Simulation summary

Compound; Symmetry; Method; Volume per atom [Å³ per atom]
Ag₂MgHgAs₂S₆; P1; PET-OMat-S (machine-learned potential); 23.1